First-principles data

r2SCAN run on monoclinic Ta4OsRu3 (space group C2) finished: E_f = -0.3 eV atom⁻¹
r2SCAN+SOC run on tetragonal ScRuCo2C (space group P4/mmm) finished: density of states within about 0.4 eV of the Fermi energy = 0.414 states/eV per atom, largest local magnetic moment (spin contribution) = 1.013 μB, maximum absolute local orbital moment = 0.013 μB
HISS run on fluorite-type PtAl2 (space group Fm-3m) finished: density of states within about 0.4 eV of the Fermi energy = 0.329 states/eV per atom
PBEsol run on trigonal La2Cu3Ga6 (space group P31m), neutral Ga-site vacancy (3-fold site), supercell of 33 atoms finished: density of states within about 0.4 eV of the Fermi energy = 0.532 states/eV per atom
r2SCAN run on orthorhombic Ge9C (space group Imm2), (100) face, 7.7-Å-thick slab (remark: doubtful: the gap is so narrow that the bands may be crossed or inverted) finished: calculated smallest direct gap = 0.455 eV
PET-OMat-S (machine-learned potential) run on monoclinic Lu2Sc2HfN4 (space group Cm) finished: volume = 14 A^3/atom
HSE06 run on Ga3SeS2, Cd substituting for Ga (site 4 of 6) in a sheet, 1 in 18 (remark: doubtful) finished: ionization potential = 6.4 eV
LDA run on monoclinic Hf6C3N2O (space group C2/m) (remark: doubtful: it includes the strain energy of another functional's geometry) finished: E_f = -1.8 eV atom⁻¹
optB88-vdW run on tetragonal In4GaP5 (space group I-4), (100) face, 13.7-Å-thick slab finished: electron affinity χ = 3.4 eV
r2SCAN run on Ta2TiSiC4 (space group P3m1), (11-20) surface, 6.5 Å film finished: density of states within about 0.2 eV of the Fermi energy = 0.342 states/eV per atom
r2SCAN run on monoclinic Ga5PAs3Sb (space group Cm), (010) face, 8.1-Å-thick slab finished: electron affinity χ = 3.9 eV
r2SCAN run on trigonal Ca3PdIn3Ge2 (space group P31m), neutral Pd on the Ge site, supercell of 27 atoms finished: mean outward relaxation of the nearest neighbours around the defect = -0.024 Å, maximum host-atom displacement = 0.056 Å
r2SCAN run on tetragonal AgCuAl2S4 (space group I-42m), Al-site Co, on 1 of 8 sublattice sites (remark: doubtful: the moment doesn't fit the electron count, so bands are partly filled on this k-mesh) finished: net magnetic moment of the simulation cell (spin only) = 3.111 μB, largest local magnetic moment (spin contribution) = 2.380 μB
LDA run on orthorhombic P (space group Amm2), neutral Cu interstitial, 24-atom supercell, elemental reference states (remark: doubtful: it includes the strain energy of another functional's geometry) finished: energy of formation = -0.1 eV
AM05 run on Mn2ZrGe2, (100)-oriented film, thickness t ≈ 8 Å (ordered-cell indices) finished: density of states within about 0.2 eV of the Fermi energy = 0.855 states/eV per atom, DOS spin polarization near EF = -0.95 %, largest local magnetic moment (spin contribution) = 2.848 μB
PBEsol run on ZrTiAg, (100)-oriented film, around 9 angstroms thick, outermost silver swapped out for mercury (remark: doubtful) finished: density of states within about 0.2 eV of the Fermi energy = 1.079 states/eV per atom, largest local magnetic moment (spin contribution) = 0.717 μB
HISS run on CuC3NH4I, neutral N on the C site (next to 1 H) in a sheet, supercell of 40 atoms (remark: doubtful) finished: electron affinity χ = 3.0 eV
PET-OMat-S (machine-learned potential) run on tetragonal TaPt (space group P4/nmm), Pt-site Pd, on 1 of 16 sublattice sites finished: energy of substitution = 0.4 eV
EV93 run on ZnNiGaO4 (space group Imma), Cd substituting for Zn, 1 in 4 finished: density of states within about 0.4 eV of the Fermi energy = 0.221 states/eV per atom, DOS spin polarization near EF = 94.21 %, net magnetic moment of the simulation cell (spin only) = 3.996 μB, largest local magnetic moment (spin contribution) = 0.806 μB
TASK run on BaAl2S4, (100)-oriented film, ≈8-Å-thick layer with the outermost S substituted by Se, indices in the ordered crystal's lattice basis finished: electron affinity χ = 1.4 eV
optB88-vdW run on monoclinic Ti3TaAl4 (space group C2/m), neutral H interstitial, 32-atom supercell, elemental reference states (remark: doubtful: it includes the strain energy of another functional's geometry) finished: energy of formation = 0.1 eV
PBEsol run on rhombohedral K4HgP2 (space group R-3m), (11-20) face, 11.2-Å-thick slab finished: surface formation energy = 0.3 J/m^2
HSE06 run on Zr3SnO8 (space group I-42m) finished: calculated bandgap energy = 5.6 eV
r2SCAN run on rhombohedral CoPdGe2Si2 (space group R3m), (11-20) face, 5.9-Å-thick slab finished: surface formation energy = 1.2 J/m^2
r2SCAN run on TiV3Rh4 (space group I4/mmm) finished: E_f = -0.5 eV atom⁻¹
r2SCAN run on hexagonal Y2SnN (space group P6_3/mmc), (11-20) face, 8.7-Å-thick slab finished: density of states within about 0.2 eV of the Fermi energy = 0.556 states/eV per atom
HISS+SOC run on monoclinic PdAu2Sn2Sb2 (space group C2/m), (110) face, 11.9-Å-thick slab (remark: doubtful: it includes the strain energy of another functional's geometry) finished: surface formation energy = 0.7 J/m^2
PBEsol run on monoclinic Ge3SSeTe (space group Cm), (010) face, 7.9-Å-thick slab finished: electron affinity χ = 4.1 eV
PBEsol run on tetragonal BaPdZnSb2 (space group P4/nmm) (remark: without LO-TO splitting) finished: highest Γ-point phonon frequency = 172 cm⁻¹
HSEsol run on BiAlO3, (100)-oriented film, thickness t ≈ 8 Å (ordered-cell indices) finished: calculated smallest direct gap = 3.585 eV
MS-B86bl run on monoclinic Ta2Mo3CrN6 (space group C2/m) finished: calculated bandgap energy = 0.0 eV
r2SCAN+D3(BJ)-ATM run on Cs3H2F (space group Immm) (remark: doubtful) finished: electron effective mass = 0.76 mₑ